Calculated properties

r2SCAN gives the sodium copper iron fluoride Na4CuFeF8 in No. 140 a maximum local spin moment of 3.780 Bohr magnetons.